DFT results

- Sc₃SbSe₂ (C2/c): r2SCAN K0 80 GPa